Calculated properties

DFT (r2SCAN) gives Co_Si in TaSi₂ (P3₂12, no. 153) (on 1 of 18 sublattice sites) an a-axis length of 4.771 Å, a lattice constant c of 6.587 Å, a mean dopant–neighbour distance over the 14 closest atoms of 2.817 Å and a relative change in volume per atom of 0.073 %.
DFT (r2SCAN) predicts that ScInGaN₃ (C2/m, no. 12) has an a-axis length of 16.39 Å, a b lattice parameter of 3.182 Å and a lattice constant c of 5.420 Å.
r²SCAN+SOC gives the (110) surface of AgAl3 (P4/nmm) (6.1 Å film) an E_vac − EF of 4.49 eV.
DFT (r2SCAN) gives V_P[0] (site 4 of 7) in In₂Ga₂Al₃P₇ (R3m, no. 160) (42 atoms per supercell) a mean radial displacement of the defect's first coordination shell (positive outward) of -0.156 Å and a largest atomic shift in the host crystal of 0.736 Å.
DFT (PBEsol) predicts that PbIn₂O₄ (Fd-3m, no. 227) has a theoretical band gap of 2.07 eV.
hybrid DFT (HSE06) predicts that Sb substituting for Ag in AgAlO2 (P63/mmc) (1 in 8) (remark: doubtful: it includes the strain energy of another functional's geometry) has a ΔE_sub of 0.26 eV.
DFT (r2SCAN) predicts that Sc_Ta in Zr₂TaMoC₄ (P1, no. 1) (on 1 of 4 sublattice sites) has an electronic density of states near the Fermi level (within about 0.4 eV) of 0.342 states/eV per atom.
hybrid DFT (HSE06) predicts that V_Cs[0] in Cs₂NaYCl₆ (Fm-3m, no. 225) (30 atoms per supercell) (remark: doubtful) has a net μ_spin per cell of 1 Bohr magnetons.
DFT (r2SCAN) gives KLiHgF₆(11-20) surface (P312, no. 149) (d_slab = 5.4 Å) an IP of 8.23 eV.
DFT (r2SCAN) predicts that v_Te[0] (site 5 of 5) in Mo₂V₂S₃Te₅ (P3m1, no. 156) (36 atoms per supercell) has an electronic density of states near the Fermi level (within about 0.4 eV) of 0.221 states/eV per atom, a spin polarisation of the electronic states near the Fermi level of 17.57 %, a net μ_spin per cell of 7.992 Bohr magnetons and a maximum spin magnetic moment on a single atom of 1.708 Bohr magnetons.
DFT (r2SCAN) gives Ba₃Pd₂Ga₂(100) surface (Immm, no. 71) (d_slab = 8.7 Å) a theoretical band gap of 0.00 eV.
DFT (PBEsol) gives Hf₃SiC (Cmcm, no. 63) a heat of formation of -0.86 eV per atom.
r²SCAN-L gives Cu_Co in CoWP₂ (P6₃/mmc, no. 194) (on 1 of 8 sublattice sites) an electronic density of states near the Fermi level (within about 0.4 eV) of 0.378 states/eV per atom.
DFT (r2SCAN) predicts that CsMnBiCl₆(11-20) surface (P312, no. 149) (d_slab = 10.2 Å) has a magnetic moment of 0.56 Bohr magnetons per atom.
HISS predicts that KIrF₆(11-20) surface (R-3m, no. 166) (d_slab = 3.8 Å) has an IP of 9.29 eV.
r²SCAN+SOC gives the (100) surface of LaAu2GaSn (P4/nmm) (9.1 Å film) a surface energy σ of 1.01 J/m2.
PET-MAD-S 1.6 (machine-learned potential) predicts that RaAg₂SiSe₄ (I222, no. 23) (remark: doubtful: it relaxed to a cell whose proportions differ from the given one's by over 8%) has a heat of formation of -0.90 eV per atom.
HSEsol predicts that Cs₂TeCl₄Br₂(100) surface (I4/mmm, no. 139) (d_slab = 15.1 Å) (remark: doubtful: it includes the strain energy of another functional's geometry) has a surface energy σ of 0.08 J/m2.
DFT (r2SCAN) predicts that chalcopyrite CuInSe₂ has an a-axis length of 5.807 Å and a lattice constant c of 11.66 Å. Experiment gives it a = 5.77, c = 11.54 Å (chalcopyrite).
rev-vdW-DF2 gives Ti₆SiC₂F₆ (P-31m, no. 162) an atomic volume of 12.3 Å3/atom.
hybrid DFT (HSE06) gives NiHfAs₂ (Pnma, no. 62) a theoretical band gap of 0.00 eV.
DFT (PBEsol) predicts that Rb₂TaCl₆ (Fm-3m, no. 225) has an atomic volume of 27.3 Å3/atom.
DFT (PBEsol) predicts that Fᵢ[0] in cubic perovskite CsVF₃ (relative to the pure elements, supercell of 30 atoms) has an E_f of -1.61 eV.
OFR2 predicts that trirutile ZnTa₂O₆(001) surface (d_slab = 18.3 Å) (remark: doubtful: it includes the strain energy of another functional's geometry) has a surface energy σ of 2.09 J/m2.